Simulation summary

Crystal	Symmetry	Method	Result	expt.
lithium bismuthate (LiBiO3)	Pnna	r²SCAN+rVV10	density 7.29 g/cc; E_compound − E_competing phases 15 meV atom⁻¹; cohesive energy of the solid 3.93 eV/atom	-
Zr3Ir2Au4	C2/m	DFT (r2SCAN)	density 14.69 g/cc; cohesive energy of the solid 5.71 eV/atom; total density of states (TDOS) at EF 0.311 per eV per atom	-
Ni5Zn3GaAs	P4mm	r²SCAN+rVV10	density 8.53 g/cc; E_compound − E_competing phases 112 meV atom⁻¹; cohesive energy of the solid 3.75 eV/atom; total density of states (TDOS) at EF 0.52 per eV per atom	-
Ba6BiAl(BO3)6	R-3	r²SCAN+rVV10	density 5.38 g/cc; E_compound − E_competing phases 60 meV atom⁻¹; cohesive energy of the solid 6.29 eV/atom	-
CsSc12Te15	P-62m	r²SCAN+rVV10	density 4.93 g/cc; E_compound − E_competing phases 33 meV atom⁻¹; cohesive energy of the solid 4.59 eV/atom; total density of states (TDOS) at EF 0.31 per eV per atom	-
Ti9Ta3Sn3C8Bi3	Pm	DFT (r2SCAN)	density 8.44 g/cc; cohesive energy of the solid 6.22 eV/atom; total density of states (TDOS) at EF 0.45 per eV per atom	-
Ta8Mo4AsSe23	Cm	r²SCAN+rVV10	density 7.97 g/cc; E_compound − E_competing phases 26 meV atom⁻¹; total density of states (TDOS) at EF 0.26 per eV per atom	-
thoreaulite (SnTa2O6)	-	r²SCAN+rVV10	density 8.31 g/cc; E_compound − E_competing phases -31 meV atom⁻¹; cohesive energy of the solid 6.93 eV/atom	-
zinc orthovanadate (Zn3V2O8)	P4332	DFT (r2SCAN)	density 4.91 g/cc; E_compound − E_competing phases 14 meV atom⁻¹; cohesive energy of the solid 4.94 eV/atom	Zn3V2O8 (Cmce): density = 5000 kg/m³, or 5 g/cm³
Sc2CSe	P63/mmc	DFT (r2SCAN)	density 4.59 g/cc; E_compound − E_competing phases -64 meV atom⁻¹; cohesive energy of the solid 5.93 eV/atom; total density of states (TDOS) at EF 0.05 per eV per atom	-
CsAs2Se3	Pnma	r²SCAN+rVV10	density 4.69 g/cc; E_compound − E_competing phases -17 meV atom⁻¹; cohesive energy of the solid 3.06 eV/atom	-
MnIr4Ga3	Im-3m	DFT (r2SCAN)	density 15.50 g/cc; E_compound − E_competing phases -8 meV atom⁻¹; cohesive energy of the solid 5.52 eV/atom; total density of states (TDOS) at EF 0.17 per eV per atom	-
Na2Tl5Ag3Mg2Hg2S14	P21	DFT (r2SCAN)	density 5.24 g/cc; E_compound − E_competing phases 27 meV atom⁻¹; cohesive energy of the solid 2.94 eV/atom	-
LiLaGeS3	Pnma	r²SCAN+rVV10	density 4.15 g/cc; E_compound − E_competing phases 99 meV atom⁻¹; cohesive energy of the solid 4.70 eV/atom	-
CsTi6Ru8Os8Al8As2	P4/mmm	DFT (r2SCAN)	density 10.02 g/cc; E_compound − E_competing phases 45 meV atom⁻¹; total density of states (TDOS) at EF 0.55 per eV per atom	-
Hf2Zr5InC6Sb	P3m1	DFT (r2SCAN)	density 8.23 g/cc; cohesive energy of the solid 7.02 eV/atom; total density of states (TDOS) at EF 0.259 per eV per atom	-
Ni2NbSn	Fm-3m	r²SCAN+rVV10	density 9.49 g/cc; E_compound − E_competing phases 70 meV atom⁻¹; cohesive energy of the solid 5.24 eV/atom; total density of states (TDOS) at EF 0.51 per eV per atom	density = 9.34 g/cm³ (AlCu2Mn type, powder, X-ray density)
La8Bi7IO32	P1	DFT (r2SCAN)	density 7.42 g/cc; E_compound − E_competing phases 54 meV atom⁻¹; cohesive energy of the solid 5.00 eV/atom	-
TcB3O8	P21	r²SCAN+rVV10	density 2.95 g/cc; cohesive energy of the solid 6.09 eV/atom	-
Mg3AsN	Pnma	DFT (r2SCAN)	density 3.63 g/cc; E_compound − E_competing phases -35 meV atom⁻¹; cohesive energy of the solid 3.46 eV/atom	-
Re2SiP2	Pbcn	DFT (r2SCAN)	density 10.88 g/cc; cohesive energy of the solid 5.62 eV/atom; total density of states (TDOS) at EF 0.009 per eV per atom	-
YCuTe2	P-3m1	r²SCAN+D4	density 5.93 g/cc; E_compound − E_competing phases 103 meV atom⁻¹	-
Cd21PtSe22	P-1	hybrid DFT (HSE06)	density 6.90 g/cc; E_compound − E_competing phases 158 meV atom⁻¹	-
TmRhSn	P-62m	DFT (r2SCAN)	density 10.69 g/cc; E_compound − E_competing phases -92 meV atom⁻¹; total density of states (TDOS) at EF 0.53 per eV per atom	-